Calculated properties

Within SevenNet-l3i5 (machine-learned potential), a neutral arsenic monovacancy (VAs) (site 2 of 4) in In5GaAs4Sb2 [Pmm2] (24-atom host supercell, chemical potentials taken from the elemental phases) is found to have a ΔE_f of 2.0 eV.
Yttrium on the tin site (YSn) in rock-salt SnSe [Fm-3m] (substitution level 1/16) was studied in rev-vdW-DF2 (remark: doubtful), where its substitution energy equals -2.9 eV.
Within r²SCAN+rVV10, Sc4S [R-3m] is found to have an enthalpy of formation of -0.8 eV/atom.
Ni8AgCu4Sn3 [Pmmm] was studied in r²SCAN+rVV10, where its density of states N(E) averaged over approximately E_F ± 0.4 eV equals 0.446 states/eV per atom.